DFT results

F-terminated α-Al2O3(0001) (10.2 F/nm²), reaction Al(OiPr)2* + F* + iPrOH(g) → Al(OiPr)3* + HF(g) at a top Al atom (originally bonded to 3 F and 3 O), on a reconstructed surface, cell area 1.37 nm² / rev-vdW-DF2//r2SCAN+rVV10 (remark: not checked against measurements; the surface has many rebuilt forms, and lower ones may exist) / ligand-uptake reaction energy 0.09 eV